Computed values

formula; system; functional; remark; MTCS at 100 eV [Å²]; MTCS at 300 eV [Å²]; MTCS at 1000 eV [Å²]; MTCS at 3000 eV [Å²]
isolated neutral Hf–Tl atom pair; classical trajectories on the repulsive branch of the lowest potential curve found, at the stated c.m. energy; scalar-relativistic PBE0; not checked against measurements; 5.82; 3.78; 2.24; 1.31